Simulation summary

Q: What does RPBE//r2SCAN+rVV10 give for the reaction 1/2 F2(g) → F(surface) on initially clean Ge(100)-p(2×2) with buckled dimers after adsorption of 1.6 F atoms per nm² (1.28 nm^2 surface supercell) (remark: r2SCAN+rVV10 missed its lab check on metals)?
A: The mean differential reaction energy over the range from zero to this coverage is -3.38 eV.

Q: What does PBEsol on r2SCAN+rVV10 geometries give for a free-standing (001) slab of polar orthorhombic (Pca21) HfO2 with 2 cation layers (polar c axis, 1 F⁻ adsorbed on the positive surface and 1 O replaced by F on the negative surface per 26 Å² cell, faces labeled by the as-cut polarization) (remark: not checked against measurements; the film left that phase as it relaxed, and what it became depends on the search)?
A: The slab excess energy over the bulk crystal and isolated HF and H2O at 0 K, divided by the combined area of both faces is 0.864 J m-2, the energy with respect to the bulk monoclinic (P21/c) phase and isolated HF and H2O molecules at 0 K is 766.6 meV per cation and the difference in vacuum energy level, positively poled face minus negatively poled face is 0.93 eV.

Q: What does scalar-relativistic LDA give for an isolated pair of neutral K and La atoms (lowest electronic state found, spin-unrestricted) (remark: unlike r2SCAN's)?
A: The Nα − Nβ at R = 0.35 Å is 4, the Nα − Nβ at R = 0.4 Å is 2, the Nα − Nβ at R = 1.4 Å is 2 and the Nα − Nβ at R = 1.5 Å is 2.

Task: estimate the HSE06 on r2SCAN geometries result for an O atom (neighbours Ga at 1.77 Å (which has 3 O), Ga at 1.89 Å (5 O); 2.58 Å from the defect) at an O vacancy holding one H (charge 0; as H on metal; the missing O was bonded to 3 Ga; nearest metals Ga at 1.7 Å, Ga at 1.8 Å, Ga at 2.4 Å, Ga at 3.4 Å and Ga at 3.7 Å) in non-crystalline Ga-Zn oxide of metal composition Ga:Zn = 5:1 (remark: not checked against measurements; a learned potential made the glass; this form is never the stable one in HSE06).
Answer: ¹⁷O Fermi contact term -19.7 MHz, ¹⁷O hyperfine principal value (smallest in magnitude) 2.7 MHz, principal value of A(¹⁷O) with the second-largest magnitude 3.6 MHz and principal ¹⁷O hyperfine coupling constant of largest magnitude -65.4 MHz

Task: estimate the B2GP-PLYP-D3(BJ)//ωB97X-D3(BJ) result for the gas-phase dissociative ionization e⁻ + ZnH(NEtMe) → Zn(NEtMe)⁺ + H + 2 e⁻ (remark: not checked against measurements).
Answer: thermodynamic energy threshold E_thr at 0 K 10.58 eV

Task: estimate the LDA result for polar orthorhombic ZrO2 (space group 29) with cation-site Ba at 3.12% and compensating O vacancies on 1.56% of the O sublattice ((111) film, biaxial strain ε = 0%, one Zr31BaO63 quasirandom cell, lowest-lying unconstrained +P to −P path found, 32 f.u.) (remark: not checked against measurements).
Answer: transition-state energy for polarization switching, relative to the initial polar state 47.0 meV per formula unit

Task: estimate the transition-state theory on PBEsol with r2SCAN+rVV10's prefactor result for a single Cu adatom on Cu(111) with a quarter monolayer of I (remark: not checked against measurements; the added element's arrangement is assumed; only a scale, as the barrier is under 3 kT).
Answer: rate constant k_hop(250 °C) per path, easiest direction 1.5e+11 s⁻¹ and rate constant k_hop(400 °C) per path, easiest direction 2.8e+11 s⁻¹

Q: What does r2SCAN give for Si_i in 4H-silicon carbide (P6_3mc, no. 186) (4H, q = +2)?
A: The Bader partial charge q on one silicon atom lying 0.0 Å from the defect center is 1.63 e, the average partial charge from Bader analysis of 3 carbon atoms 1.9 Å away from the defect center is -2.84 e, the average partial charge from Bader analysis of 3 silicon atoms 2.3 Å away from the defect center is 2.67 e, the average partial charge from Bader analysis of 3 silicon atoms 2.4 Å away from the defect center is 2.69 e, the average partial charge from Bader analysis of 3 carbon atoms 2.7 Å away from the defect center is -2.68 e and the average partial charge from Bader analysis of 3 carbon atoms 3.6 Å away from the defect center is -2.74 e.

Q: What does r2SCAN give for Mo on Al's site in Ti2AlC (P63/mmc) (remark: not checked against measurements)?
A: The E_sol(Mo), μ_Mo = E_bulk(Mo), μ_Al = E_bulk(Al) is 2.11 eV.

Q: What does r2SCAN give for Li_Ga in monoclinic gallium oxide (charge -2, on the Ga site with 6 O at 1.94 to 2.07 Å, atom: O with 2 Ga at 1.79 to 1.87 Å and 1 Li at 2.03 Å, 2.0 Å from the defect)?
A: The net Bader charge on O in the ground state is -1.31 e and the shift in the QTAIM atomic charge of O from its value in the defect-free crystal is -0.01 e.

Task: estimate the r2SCAN molecular dynamics result for a knocked-on silicon atom in SiGe (F-43m, no. 216) (E_PKA = 20.6 eV, one run, T = 0 K, 144 atoms, CN = 4 (Ge), initial velocity along [-1 -0.72 0.65], 11° off the PKA→bonded neighbor vector, impact parameter b = 0.5 Å to Ge 2.4 Å ahead).
Answer: potential energy relative to the perfect crystal at 413.69 fs 12.42 eV and potential energy relative to the perfect crystal at 621.56 fs 12.30 eV

Task: estimate the LDA result for Zn and Ge co-doped wurtzite GaN (16.7% and 16.7% of cation sites, respectively) (cell and ions relaxed to zero stress, single Ga32Zn8Ge8N48 SQS cell) (remark: not checked against measurements).
Answer: ε⊥(0) relative to c at fixed strain 10.41 and clamped static relative permittivity along the c axis 11.37

Q: What does LC-ωPBE-D3(BJ)/SMD//B3LYP-D4 give for the aqueous cleavage of the Si-H bond of SiH(SiH3)2-H (a cluster model of silicon) by OH⁻ (4 further explicit waters, etchant at 1 mol/L, associative path) (remark: this method missed its lab check; the change with temperature is unreliable)?
A: The base-10 logarithm of the per-bond Eyring rate in s⁻¹ at 80 °C and an etchant concentration of 1 mol L⁻¹ is 0.2.

Task: estimate the PBEsol result for an individual Ru adatom on a one-atom-thick Ni overlayer lattice-matched to its Ru(0001) substrate (remark: the added element's arrangement is assumed).
Answer: ΔE_hcp-fcc -0.572 eV

Q: What does r2SCAN give for a Zn atom (bonded to 3 O; to 4 O without the defect; 2.63 Å from the defect) at an O vacancy holding one H (charge +1; as H on metal; the missing O was bonded to 1 In, 1 Ga and 2 Zn; nearest metals Zn at 1.6 Å, In at 2.2 Å, Zn at 2.6 Å, Ga at 3.1 Å and In at 3.4 Å) in amorphous InGaZnO4 (cooled at 270 K/ps) (remark: not checked against measurements; a learned potential made the glass; includes a lasting rearrangement of the glass; without the cell's charged background, about 0.2 eV higher per unit of positive charge; with the core hole its sign may differ)?
A: The initial-state chemical shift of the Zn 1s binding energy from its mean in the defect-free film is 0.80 eV and the initial-state ΔBE(Zn 1s) vs. the same atom without the defect is 0.47 eV.

Q: What does r2SCAN+rVV10//rev-vdW-DF2 give for cyclo[CH2CH2CH2CH2CH2CH2] adsorbed on RuSi(110) (CsCl structure) with mixed Ru/Si termination (remark: the same calculation in rev-vdW-DF2 missed its lab check on binding energies)?
A: The harmonic-oscillator adsorption free energy at 10 Pa, 200 °C is 0.46 eV, the harmonic-oscillator adsorption free energy at 10 Pa, 300 °C is 0.69 eV and the harmonic-oscillator adsorption free energy at 10 Pa, 400 °C is 0.92 eV.